Calculated properties

We ran r2SCAN+rVV10 on a shorted MIM structure with rhodium-terminated RhAl(001) plates and a (001)-oriented P4mm PbZr₀.₅Ti₀.₅O₃ insulator (16 cation planes thick, ending in (Zr,Ti)O2 below and PbO above, ordered alloy, CsCl-type RhAl strained to fit the film, abrupt single-domain model, polarized away from the top interface) (remark: not checked against measurements; the electrode is strained by up to 5.2%; a band edge is near the Fermi level in r2SCAN+rVV10, so carriers may spill into the film) and found that its out-of-plane zero-field polarization of the structure at the film center is 71.4 μC/cm² and its mid-film electric displacement is 68.6 μC/cm². We ran r2SCAN+rVV10 on a short-circuited Pt(111)/wurtzite AlN(0001)/Pt(111) capacitor (8 cation planes thick, fcc Pt strained to fit the film, abrupt single-domain model, with 2/3 N added for each outermost cation at its top interface, polarized away from the top interface) (remark: not checked against measurements; an electrode reconstructed) and found that its out-of-plane zero-field polarization of the structure at the film center, relative to the layered hexagonal phase is 134.4 μC/cm², its mid-film electric displacement is 133.8 μC/cm² and its perpendicular strain ε⊥ at the centre of the film, measured from bulk with the same in-plane lattice is 0.0 %.